[DFT (r2SCAN)] Rb₆O₂Te (P4/mmm, no. 123): heat of formation = -1.07 eV atom⁻¹
[DFT (r2SCAN)] Ca2AlCrO5 (Ima2), (110) surface (remark: may be polar): surface energy γ = 1.92 J/m^2
[DFT (r2SCAN)] CsCl-type GaCo (110): work function φ = 4.85 eV
[DFT (r2SCAN)] Pb₆CaSr (P4/mmm, no. 123): bulk elastic modulus = 41 GPa
[r2SCAN+rVV10] C₆H₁₄N₄ (P2₁/c, no. 14): crystal density = 1.32 g/cm3, energy relative to competing phases = 86 meV per atom, cohesive energy E_c = 4.27 eV atom⁻¹
[r2SCAN+U] PbFe2(AsO4)2(OH)2 (C2/m): heat of formation = -1.49 eV atom⁻¹
[DFT (r2SCAN)] KRb₂SbBr₆ (Fm3̄m, no. 225): heat of formation = -1.44 eV atom⁻¹
[hybrid DFT (HSE06)] AgHgF3 (R3c): calculated minimum direct band gap = 1.65 eV
[r2SCAN+DMFT at 600 K with a fixed double counting] Ga₆Co₅Fe (Immm, no. 71): magnetic-ion contribution to the states at the poorer edge of the DMFT gap (0 if there is no gap or a wide band sets it) = 0.00 %
[PBEsol+DMFT at 600 K with a fixed double counting] GaZn₂Ti₃ (Cmmm, no. 65): magnetic-ion contribution to the states at the poorer edge of the DMFT gap (0 if there is no gap or a wide band sets it) = 0.00 %
[TASK] pyrochlore lutetium titanate (Fd3̄m, no. 227): TASK-calculated energy separation between the lowest direct gap and the fundamental gap = 0.05 eV
[PBEsol+DMFT at 600 K with a fixed double counting] Co₃Mn₂Si (P6₃/mmc, no. 194), double counting: fixed, bands: pbesol, kelvin: 600: magnetic-ion contribution to the states at the poorer edge of the DMFT gap (0 if there is no gap or a wide band sets it) = 0.00 %
[TASK] Au₂SiSe₃ (P2₁/c, no. 14): TASK-calculated energy separation between the lowest direct gap and the fundamental gap = 0.15 eV
[diffusion Monte Carlo on cohesion (with LDA's fixed nodes)] BeCs₂O₂ (P2₁/c, no. 14): DMC atomization energy per atom = 4.054 eV atom⁻¹
[DFT (r2SCAN)] GaCu₂Sr (R3̄m, no. 166): total magnetic moment per atom = 0.00 μB/atom
[the RPA on formation and cohesion (on r2SCAN's orbitals)] SrCdC₂O₆ (R3̄, no. 148): RPA cohesive energy = 5.10 eV atom⁻¹, ACFDT-RPA formation energy = -1.949 eV atom⁻¹
[DFT (r2SCAN)] beta-KSiH3 (Pnma): crystal density = 1.46 g/cm3, energy relative to competing phases = 40 meV per atom, cohesive energy E_c = 2.69 eV atom⁻¹
[r2SCAN+U] manganese(II) arsenate (P2₁/c, no. 14): heat of formation = -1.82 eV atom⁻¹; vs lab value: Mn3(AsO4)2 (phase not stated): formation enthalpy -2366.3 kJ/mol, or -1.8865 eV/atom (single crystal, 298.15 K)
[DFT (r2SCAN)] HfMnP (Pnma): shear modulus μ = 119 GPa, E = 292 GPa
[r2SCAN+rVV10] Ca₂SrP₂ (P3̄m1, no. 164): volume per atom = 28.3 Å³ per atom
[DFT (r2SCAN)] AuPd₂Ti₂ (100) (Cmcm, no. 63): work function φ = 4.85 eV
[DFT (r2SCAN)] Sc3HfN4 (Cmmm): volume per atom = 11.4 Å³ per atom
[r2SCAN+rVV10] Au₃K₂RbP₂ (R3̄m, no. 166): shear modulus μ = 12 GPa, E = 33 GPa
[DFT (r2SCAN)] CuTi₄N₂ (Cmcm, no. 63): volume per atom = 12.0 Å³ per atom